Formula & Case & Functional & Remark & Trap energy E$_T$ − E$_V$ for the +4/+3 transition, with respect to the InAs valence band [eV] \\
\hline
In on As's site near the interface of HfO2 on In-terminated InAs(001) & 5.0 Å into the InAs from interface 2, the lower cation-terminated (001) face of InAs against HfO2, at a site bonded to 4 In & HISS & one site in one model; a metastable level in HSE06; includes a wider rearrangement of the stack; its depth differs with its charge; the same calculation in HSE06 missed its lab check & 0.17 \\